Within RS-DDH, CaCO3 (Pmmn) (at the lattice parameters of SrCO3) is found to have a calculated bandgap of 7.41 eV.

Within DFT-LDA, Mn2IrRh2PtAl2 (I-4) is found to have a density of electronic states g(E) within roughly 0.4 eV on either side of the Fermi level of 0.450 states/eV per atom, a spin polarisation in the vicinity of the Fermi level of 38.33 % and a maximum site-projected spin moment of 3.467 μB.

Within HISS, Sr2PtIn3Ga4 intermetallic (P-4m2) is found to have an average volume per atom of 23.3 Å3/atom.

Within GGA-PBEsol, Eu3ScPt4 intermetallic (P4/mmm) is found to have a ρ_calc of 12.93 g/cc, a mean distance to the closest neighbouring atom of 2.942 Å, a unit-cell parameter a of 3.410 Å, a lattice constant c of 14.15 Å and an average nearest-neighbor distance at the 14-coordinate Eu site of 3.230 Å.

ZrTi2PdSi4 (zirconium titanium palladium silicide) (Pm) (+2.4% equibiaxial strain in (010)) was studied in r2SCAN meta-GGA, where its average volume per atom equals 16.0 Å3/atom.

Within DFT-LDA, Mo2IrCo5 intermetallic (Amm2) is found to have a calculated bandgap of 0.00 eV.

AgCNSe (Pnnm) (-2.4% equibiaxial strain in (010)) was studied in GGA-PBEsol, where its directionally averaged hole effective mass (harmonic mean) equals 0.642 m_0, its total energy per atom referenced to zero strain equals 3.165 meV per atom and its mean in-plane normal stress in the tension-positive convention equals -0.893 GPa.

Within HSE06 hybrid DFT, In3Ga2P2As3 (Imm2) (-3.6% biaxial strain in the (010) plane) is found to have a largest P–ligand distance in the first coordination shell of 2.534 Å and a (010) out-of-plane strain of 2.670 %.